DFT results

* cinnabar HgTe: HSE06 hybrid DFT calculated least direct gap 1.19 eV, calculated band gap with spin-orbit coupling 0.90 eV; vs measured: HgTe (F-43m): band gap = 0.0 eV (300 K); HgTe (phase not stated): band gap = 0.0 eV (zero-gap material)